First-principles data

formula, symmetry, system, functional, remark, result
amorphous oxide of In and Zn in the atomic ratio 2:1, -, "O atom (bonded to 2 In and 2 Zn; 3.41 Å from the defect) at interstitial H (charge -1; as a hydroxyl; nearest metals Zn at 2.2 Å, In at 2.3 Å, In at 2.4 Å, In at 2.6 Å and Zn at 2.7 Å)", HSE06 on r2SCAN geometries, "such values missed their lab check; a learned potential made the glass; it may ionize in a larger cell; metals trap two of the electrons, and in HSE06 such forms are almost never as stable as charge +1; includes a lasting rearrangement of the glass", ¹⁷O C_Q -1.96 MHz
BiSbTe3, P2/m, "lithium at an interstitial site, ordered alloy, under the most favorable growth conditions for the defect, Δμ_Li = -1.66 eV relative to the elemental phase", r2SCAN+rVV10 with HSE06 band edges + a hydrogenic model with r2SCAN's band mass, an unsure finite-size correction; a lower state may be missing; not checked against measurements, charge-state 0 formation energy (EF at the VB maximum) 0.68 eV
C diffusion along the coincidence interface of Cu(111) with Ti(0001), -, "domain matching at 4:3 surface unit cells, 30° twist, Ti carrying strains of -0.6% and -0.6%", DFT (PBEsol), the same calculation in r2SCAN missed its lab check; an idealized interface, energy of substitutional C relative to the lowest-energy C configuration there 0.83 eV
Al3Ru2, I4/mmm, "structure type Os2Al3, tensile axis ∥ [110], other σij = 0", RPBE, past the first instability in r2SCAN, true tensile stress at 25% strain 29.3 GPa; true tensile stress at 27.5% strain 29.2 GPa; true tensile stress at 30% strain 28.8 GPa; true tensile stress at 32.5% strain 28.2 GPa
tetragonal perovskite barium titanate, -, manganese at an interstitial site, hybrid DFT (HSE06), the perfect host is probably unstable at 0 K; this charge state isn't settled, minimum Mn–O interatomic distance in charge state +3 1.85 Å; minimum Mn–O interatomic distance in charge state +2 1.89 Å
amorphous In-Ga-Zn oxide (In:Ga:Zn = 2:1:3), -, "O atom (bonded to 1 Ga and 2 Zn; 1.79 Å from the defect) at interstitial H (charge -1; as a hydroxyl; nearest metals Zn at 2.4 Å, Ga at 2.4 Å, Zn at 2.4 Å, Zn at 2.7 Å and Ga at 3.1 Å)", DFT (r2SCAN), "such values missed their lab check; a learned potential made the glass; it may ionize in a larger cell; metals trap two of the electrons, and in HSE06 such forms are almost never as stable as charge +1", ¹⁷O C_Q 3.23 MHz; η (EFG) 0.61
bare (0001)-oriented cobalt surface, -, "Cl atom (bonded to 3 Co of the surface; one of 2 alike) of reacted WCl6 (split into Cl4W (on Co) and 2 × Cl (on Co)), θ = 1.19 nm⁻²", PBEsol ΔSCF on r2SCAN+rVV10 geometries, not checked against measurements; other products may be lower, Cl 2p3/2 binding energy shift relative to Cl bonded to W in gas-phase WCl6 (work function of the adsorbate-free surface added) -1.91 eV
calcium oxide, Fm-3m, "under uniaxial tension along [111], all other stress components relaxed", DFT (r2SCAN), past the first instability in r2SCAN, transverse strain perpendicular to the loading direction and to [1-10] at 20% tensile strain -1.9 %; transverse strain perpendicular to the loading direction and to [1-10] at 22.5% tensile strain -1.7 %; transverse strain perpendicular to the loading direction and to [1-10] at 25% tensile strain -1.5 %; transverse strain perpendicular to the loading direction and to [1-10] at 27.5% tensile strain -1.1 %; transverse strain perpendicular to the loading direction and to [1-10] at 30% tensile strain -0.7 %; transverse strain perpendicular to the loading direction and to [1-10] at 32.5% tensile strain -0.4 %
amorphous oxide of In and Ga in the atomic ratio 2:1, -, "O atom (bonded to 4 In; 3.99 Å from the defect) at interstitial H (charge -1; as H on metal; nearest metals In at 2.0 Å, In at 2.0 Å, Ga at 3.0 Å, Ga at 3.2 Å and In at 3.5 Å)", HSE06 on r2SCAN geometries, such values missed their lab check; a learned potential made the glass; usually not the lowest form at this charge; includes a lasting rearrangement of the glass, ¹⁷O C_Q 2.67 MHz
amorphous In-Ga-Zn-O (In:Ga:Zn = 2:1:2), -, "Zn atom (bonded to 4 O at 1.91 to 2.03 Å), quenched sample no. 7, free of defects", LAK on r2SCAN geometries, such values missed their lab check; a learned potential made the glass, ⁶⁷Zn NQCC (C_Q) 28.4 MHz
Si46N32C26H28 model of a-SiCN:H at 21 at% H, -, "reaction Si-H + H2 → Si-H + H2 of one molecule with one Si-H bond, lowest identified by screening such bonds", PBE0-D3(BJ) on r2SCAN+rVV10 geometries, "barely checked against measurements; the glass is a bond-switching model; this glass's gap and easiest reactions may be those of defects; probably about 0.2 eV too low, to judge by coupled cluster on molecules", reaction barrier measured from the free molecule and the empty glass 2.11 eV
monoclinic zirconia, P2_1/c, "nickel at the zirconium position, total spin moment of 2 μB in the 0 charge state and 1 μB in the -1 charge state", hybrid DFT (HSE06), "the same atoms are lower as another defect; the host also self-traps holes; from an extrapolated curve; such barriers missed their lab check, and real ones can be far lower", "classical hole trapping barrier from configuration-coordinate potential energy curves, defect charge -1 before capture 0.01 eV; non-radiative hole-capture barrier by Marcus theory, starting from charge state -1 0.01 eV"
"GaN(0001)-(2×2)-Ga_ad, clean surface", -, "reaction Al(CH3)3(g) → Al(CH3)2* + CH3* (dissociative adsorption; Al(CH3)2 goes to the Ga rest atom and CH3 to the Ga adatom) at an adatom and the nearest rest atom (bare Ga and bare Ga), 1.05 nm² surface cell", r2SCAN+rVV10, this method missed its lab check on barriers; a higher saddle may lie on the way; the saddle covers only a later part of the step; the saddle covers only part of the step, reverse reaction barrier 0.29 eV
silicon, -, "substitutional indium dopant complexed with a substitutional gold dopant, ground-state structure at each charge state q", DD-r2SCAN, the spin is unsure, (+/0) CTL above the VBM 0.21 eV; ∂(ε(+1/0) − E_VBM)/∂P 2 meV/GPa; rate of change with pressure of EC − ET for the (+1/0) level -19 meV/GPa
sapphire (alumina), -, "osmium at the aluminum position, charge -2, spin 1/2, about C1 symmetry, nucleus: Al with 6 O at 1.79 to 2.15 Å, 2.59 Å from the atom with the most spin", hybrid DFT (HSE06), this charge is never the stable one, quadrupole coupling constant CQ(²⁷Al) -3.42 MHz; quadrupole asymmetry parameter 0.43; ∫(ρ↑ − ρ↓) dV over the atom's Voronoi cell 0.021 electrons; site-projected net spin of s character (PAW sphere) 0.003 electrons; p-orbital spin population in the atom's PAW sphere 0.002 electrons; Nd↑ − Nd↓ in the atom's PAW sphere 0.002 electrons
bare (110)-oriented molybdenum surface, -, "C atom (in C10H9Ni; bonded to H, 2 C and Ni; one of 4 alike) of reacted NiCp2 (split into C10H9Ni (on Mo) and H (on Mo)), θ = 0.89 nm⁻²", RPBE ΔSCF on r2SCAN+rVV10 geometries, not checked against measurements; other products may be lower, XPS chemical shift of C 1s vs. C bonded to 4 H in CH4(g) (adsorbate-free surface work function added) -2.27 eV